At the r2SCAN+D4 level, a neutral P-on-As antisite (site 1 of 2) in In6P3As2Sb (space group P1) (36-atom cell, from the pure elements) shows an E_f of 0.02 eV.

At the vdW-DF3-opt1 level, triclinic Sr3Pd3Si (space group No. 2) shows a D(E) averaged from about 0.4 eV below to about 0.4 eV above EF of 0.473 states/eV per atom.

According to vdW-DF-C09, a trigonal VCo2NiSi5(11-20) slab (space group No. 156) (t_film = 3.8 Å) has a D(E) averaged from about 0.2 eV below to about 0.2 eV above EF of 0.675 states/eV per atom.

At the AM05 level, tetragonal ScHfSb (space group No. 129) shows a D(E) averaged from about 0.4 eV below to about 0.4 eV above EF of 0.807 states/eV per atom.

At the DFT (PBEsol) level, a monoclinic PdGeBi(100) slab (space group No. 12) (t_film = 13.1 Å) shows a vacuum work function of 4.22 eV.

According to r2SCAN meta-GGA, a tetragonal Mg4Ag5Bi(110) slab (space group No. 123) (t_film = 4.8 Å) (remark: doubtful) has a D(E) averaged from about 0.2 eV below to about 0.2 eV above EF of 0.388 states/eV per atom.

At the HISS level, a cobalt-for-nickel substitution (Co(Ni)) in tetragonal SrLaNiO4 (space group No. 107) (substituted fraction x = 1/5) shows a total magnetization of the cell of 4 μ_B and a maximum local spin moment of 1.237 μ_B.

According to HSEsol, a (100) slab of Fe2Co3Ni2 (film thickness ~8 Å, plane indexed on the ordered lattice, Mn replacing the outermost Fe atoms) has a theoretical energy band gap of 0.00 eV.

According to DFT (PBEsol), the (001) surface of Ti6C2O (space group P42/mnm) (13.7 Å film) has a D(E) averaged from about 0.2 eV below to about 0.2 eV above EF of 0.776 states/eV per atom.

At the HSE12s level, a rhombohedral BaSrNCl(11-20) slab (space group No. 160) (t_film = 15.7 Å) shows a theoretical energy band gap of 1.69 eV.

According to vdW-DF3-opt2, a neutral phosphorus antisite on the palladium site (P(Pd)) (4-fold site) in tetragonal La2Pd3AuP4 (space group No. 115) (relative to the pure elements, supercell of 40 atoms) (remark: doubtful: it includes the strain energy of another functional's geometry) has an E_f of 2.06 eV.

According to r2SCAN meta-GGA, orthorhombic Al3In5O12 (space group No. 44) has a hole effective mass (harmonic mean over directions) of 2.127 m_e.